monoclinic Cu2SiS3 (#9)
functional: r²SCAN
mean on site force constant (Cu): 71 N/m
mean on site force constant (Si): 253 N/m
mean on site force constant (S): 176 N/m

RbCo2Se3 (#63)
functional: r²SCAN
mean on site force constant (Rb): 19 N/m
mean on site force constant (Co): 153 N/m
mean on site force constant (Se): 113 N/m

ZnAlON (Pca21)
functional: r²SCAN
mean on site force constant (Zn): 175 N/m
mean on site force constant (Al): 388 N/m
mean on site force constant (O): 281 N/m
mean on site force constant (N): 300 N/m

ZnMn2F6 (#136)
functional: r2SCAN+U
mean on site force constant (Zn): 170 N/m
mean on site force constant (Mn): 164 N/m
mean on site force constant (F): 97 N/m

Ba4FeTaO8 (#65)
functional: r2SCAN+U
mean on site force constant (Ba): 112 N/m
mean on site force constant (Fe): 197 N/m
mean on site force constant (Ta): 475 N/m
mean on site force constant (O): 146 N/m

junitoite (CaZn2Si2O7·H2O)
functional: r²SCAN
mean on site force constant (Ca): 120 N/m
mean on site force constant (Zn): 193 N/m
mean on site force constant (H): 265 N/m
mean on site force constant (Si): 733 N/m
mean on site force constant (O): 338 N/m

CaPdF6 (#148)
functional: r²SCAN
mean on site force constant (Ca): 129 N/m
mean on site force constant (Pd): 807 N/m
mean on site force constant (F): 148 N/m

CuZn2GaSe4 (R3m)
functional: r²SCAN
mean on site force constant (Cu): 79 N/m
mean on site force constant (Zn): 95 N/m
mean on site force constant (Ga): 112 N/m
mean on site force constant (Se): 121 N/m